GGA-PBEsol predicts that RbAgC2N2 (R-3m, #166) has a computed E_gap of 3.7 eV.

HSE predicts that Cs2UO4 (Cmmm, #65) has a computed E_gap of 3.9 eV.

HSE predicts that Mn2GeIn (P4/mmm) has a computed E_gap of 0.0 eV.

HSE predicts that InSiO3 (P-31m) (-2% uniaxial strain along [1-100]) has a computed E_gap of 3.4 eV.

LMBJ gives SbPbF7 (P-1, #2) (P = 4 GPa) a computed E_gap of 5.4 eV.

GGA-PBEsol predicts that Ta8Nb2Pd (C2/m, #12) (-0.8% axial strain in the [010] direction) has a computed E_gap of 0.0 eV.

M06-SX gives YScAu2Cd2 (P4/mmm, #123) ((110) biaxial strain, ε = +3%) a computed E_gap of 0.0 eV.

HSE06+D3(BJ) gives C5H9NO3S (P1, #1) (P = 1.5 GPa) a computed E_gap of 5.5 eV.

MS0 gives RuO2 (C2/m, #12) a computed E_gap of 0.0 eV. Experiment gives RuO2 (phase not stated) a band gap of 0 eV (metallic, no gap).

r2SCAN-L gives B11 TiAu (+1.6% axial strain in the [001] direction) a computed E_gap of 0.0 eV.

AM05 gives fcc Cu a computed E_gap of 0.0 eV. In experiments on it, the band gap is 0 eV (a metal, no gap).

HSE predicts that InAl2GaAs2P2 (Cm, #8) has a computed E_gap of 1.7 eV.